DFT results

When hexagonal Ge$_2$Mn$_3$SiTi$_3$ (P$\bar{6}$2m) is calculated with DFT (r2SCAN), the net magnetic moment is 0.8 μB/atom. We ran DFT (r2SCAN) on orthorhombic CoCuRhTi (Pmmm) and found that its elastic constant (C11) is 245 GPa, its elastic constant (C12) is 163 GPa, its elastic constant (C13) is 158 GPa, its elastic constant (C22) is 309 GPa, its elastic constant (C23) is 124 GPa and its elastic constant (C33) is 285 GPa. We ran DFT (r2SCAN) on Li3ScNp2Se6 (C2/m) and found that its mean Bader charge (Li) is 0.91 e, its mean Bader charge (Sc) is 1.81 e, its mean Bader charge (Np) is 1.78 e and its mean Bader charge (Se) is -1.35 e. When monoclinic Al$_7$Au$_4$Sc$_3$ (C2/m) is calculated with DFT (r2SCAN), the computed band gap with spin-orbit coupling is 0.00 eV. When trigonal As$_3$La$_2$Sr (P$\bar{3}$m1) is calculated with r²SCAN+rVV10, the states at the Fermi level per eV per atom of its element (Sr 4d) is 0.32, the states at the Fermi level per eV per atom of its element (La 5d) is 0.21, the states at the Fermi level per eV per atom of its element (La 4f) is 0.16, the states at the Fermi level per eV per atom of its element (As 4s) is 0.004 and the states at the Fermi level per eV per atom of its element (As 4p) is 1.28. We ran r²SCAN+rVV10 on triclinic FeIn$_2$SeTe$_3$ (P1) and found that its energy above hull is 51 meV/atom, its cohesive energy is 3.28 eV/atom, its density is 5.57 g/cm³ and its formation energy with spin-orbit coupling is -0.354 eV/atom. When Sc5Ge3C (P63/mcm) is calculated with DFT (r2SCAN), the states at the Fermi level is 0.62 per eV per atom. When ZnMnIn4Se8 (P-4) is calculated with r²SCAN+rVV10, the electron density of states mass is 0.17 m_e, the effective density of conduction states at 300 K is 1.8e+18 per cm³, the distance to the next conduction band of its spin is 0.76 eV, the hole mass is 1.5 m_e, the hole density of states mass is 2.1 m_e and the effective density of valence states at 300 K is 7.6e+19 per cm³. When the 189Os Mössbauer spectrum of CaOsBr6 (C2/m) is calculated with r²SCAN+rVV10, the isomer shift against a source of ¹⁸⁹Ir (Os) is 0.98 mm/s. When monoclinic BaKS$_4$Ta (P2$_1$/m) is calculated with r²SCAN+rVV10, the bulk over shear modulus is 2.24, the longitudinal sound speed is 2.88 km/s, the transverse sound speed is 1.52 km/s, the mean sound speed is 1.70 km/s, the Debye temperature is 164 K and the minimum lattice thermal conductivity is 0.35 W/(m K). When cubic ordered V$_3$Ga$_{0.5}$Al$_{0.5}$ (Pm$\bar{3}$) is calculated with hybrid DFT (HSE06), the computed band gap is 0.0 eV. We ran DFT (r2SCAN) on orthorhombic AuIn$_2$La$_3$MgPt$_2$ (Amm2) (remark: metallic, and in good metals electrons carry most of the heat) and found that its bulk over shear modulus is 2.79, its longitudinal sound speed is 3.56 km/s, its transverse sound speed is 1.75 km/s, its mean sound speed is 1.97 km/s, its Debye temperature is 202 K and its minimum lattice thermal conductivity is 0.47 W/(m K). When orthorhombic ordered LaGe$_{1.5}$Si$_{0.5}$ (Fmmm) is calculated with DFT (r2SCAN), the plasma frequency is 4.34 eV, the rms Fermi velocity is 5.67 ×10⁵ m/s, the resistivity times mean free path is 16.4 ×10⁻¹⁶ Ω m², the lowest plasma frequency is 2.86 eV, the highest plasma frequency is 5.70 eV and the resistivity times mean free path along best axis is 10.6 ×10⁻¹⁶ Ω m². When SrAuZn (C2/m) is calculated with DFT (r2SCAN), the wavelength (dip in reflectance) is 630 nm and the reflectance (dip in reflectance) is 54 %. When orthorhombic AlIr$_2$Sr$_2$ (Immm) is calculated with DFT (r2SCAN), the volume is 23 Å³/atom. When triclinic FFeLi$_7$O$_5$ (P1) is calculated with r²SCAN+U, the energy above hull is 68 meV/atom and the density is 2.46 g/cm³.